Calculated properties

| Compound | System | Method | Remark | Fermi level position above the GaN VBM where the stable charge state changes between +2 and 0 [eV] |
|---|---|---|---|---|
| oxygen vacancy near the SiO2/GaN(1-100) interface | a-SiO2 side, 0.7 Å from interface 2, local coordination 1 Ga + 1 Si | TASK | one site in one model; not converged with the cell's size; the same calculation in HSE06 missed its lab check | 1.07 |